{"compound": "clean Pt(111)", "system": "one impact of a neutral 6.8 eV Xe atom, angle to normal: 30°, impact parameters: 1.18 Å and 1.58 Å (two top-layer Pt atoms), slab temperature: 0 K, depth origin: topmost host atom, positive downward", "method": "r2SCAN molecular dynamics", "remark": "one trajectory, not a mean", "PE gain (t = 1.3 fs) [eV]": -0.07, "PE gain (t = 24 fs) [eV]": -0.11, "PE gain (t = 44.4 fs) [eV]": -0.04, "PE gain (t = 65.1 fs) [eV]": 0.46, "PE gain (t = 88.1 fs) [eV]": 3.05, "PE gain (t = 93.9 fs) [eV]": 3.50}
{"compound": "graphite(0001)", "system": "one impact of a neutral 14 eV Ar atom, incident at 60° from the normal, on a line that passes 1.38 Å from C at the top and 1.31 Å from C at the top, slab at 0 K, depths below the host's highest atom, negative above it", "method": "r2SCAN molecular dynamics", "remark": "one trajectory, not a mean", "PE gain (t = 43.9 fs) [eV]": 2.67, "PE gain (t = 51.4 fs) [eV]": 2.70, "PE gain (t = 70.5 fs) [eV]": 2.71, "PE gain (t = 89.8 fs) [eV]": 2.57, "PE gain (t = 118.5 fs) [eV]": 2.58, "PE gain (t = 137.7 fs) [eV]": 2.04}
{"compound": "Si0.5Ge0.5(100), with OH on each dimer's Si and H on its Ge, on alternate sides of the row", "system": "recoil ejection of OH from the surface, recoil: 5.792 eV to whole OH, direction: outward normal, surface attachment: 1 O-Si bond, depth of group's O below highest atom: 0.57 Å, cell: 1.22 nm², temperature: 0 K, one trajectory", "method": "r2SCAN molecular dynamics", "PE gain (t = 6.97 fs) [eV]": 1.51, "PE gain (t = 15.38 fs) [eV]": 2.95, "PE gain (t = 25.88 fs) [eV]": 4.03, "PE gain (t = 40.88 fs) [eV]": 4.77, "PE gain (t = 58.88 fs) [eV]": 5.06}
{"compound": "clean W(100)", "system": "one impact of a neutral 8 eV He atom, incidence: normal, impact parameters: 1.86 Å and 1.99 Å (two first-layer W atoms), slab temperature: 0 K, depth origin: topmost host atom, positive downward", "method": "r2SCAN molecular dynamics", "remark": "one trajectory, not a mean", "PE gain (t = 22.8 fs) [eV]": 6.52, "PE gain (t = 26.6 fs) [eV]": 5.77, "PE gain (t = 40.8 fs) [eV]": 3.68, "PE gain (t = 49.3 fs) [eV]": 1.05, "PE gain (t = 53 fs) [eV]": 0.73, "PE gain (t = 60.2 fs) [eV]": 0.67}